{"formula": "wurtzite-phase Al0.67Sc0.33N(0001) layer between two molybdenum (110) contacts held at the same potential", "case": "8 cation planes thick, ordered alloy with zigzag chains of the rarer cation, bcc Mo strained to fit the film, abrupt single-domain model, with 1/3 N added for each outermost cation at its top interface, polarized toward the top interface, at the interface that the polarization points toward", "xc": "r2SCAN+rVV10", "remark": "not checked against measurements", "number of contacts per unit area between film N and electrode Mo atoms [per nm²]": 10.9, "minimum distance between N in the film and Mo in the electrode [Å]": 1.99, "average N(film)–Mo(electrode) contact distance [Å]": 2.07, "number of contacts per unit area between film Sc and electrode Mo atoms [per nm²]": 13.3, "minimum distance between Sc in the film and Mo in the electrode [Å]": 2.97, "average Sc(film)–Mo(electrode) contact distance [Å]": 3.52}
{"formula": "wurtzite Al0.86B0.14N(0001) sandwiched between short-circuited Mo-terminated MoN(0001) electrodes", "case": "8 cation planes thick, ordered alloy with zigzag chains of the rarer cation, NiAs-type MoN strained to fit the film, single domain, at the interface that the polarization points toward", "xc": "r2SCAN+rVV10", "remark": "not checked against measurements; the electrode is strained by up to 6.4%; an interface reacted; the film reconstructed here", "number of contacts per unit area between film N and electrode Mo atoms [per nm²]": 5.4, "minimum distance between N in the film and Mo in the electrode [Å]": 2.13, "average N(film)–Mo(electrode) contact distance [Å]": 2.15, "number of contacts per unit area between film Al and electrode Mo atoms [per nm²]": 23.3, "minimum distance between Al in the film and Mo in the electrode [Å]": 2.70, "average Al(film)–Mo(electrode) contact distance [Å]": 2.88}